amorphous InGaZnO4 of low density (5.53 g/cm³), Ga atom (bonded to 4 O; 3.52 Å from the defect) at an O vacancy holding one H (charge -1; as H on metal; the missing O was bonded to 1 In, 1 Ga and 1 Zn; nearest metals Ga at 1.8 Å, Zn at 1.9 Å, In at 2.6 Å, Ga at 2.8 Å and Ga at 3.4 Å)
functional: HSE06 on r2SCAN geometries
remark: such values missed their lab check; a learned potential made the glass; metals trap two of the electrons, and in HSE06 such forms are almost never as stable as charge +1
C_Q(⁷¹Ga): -14.6 MHz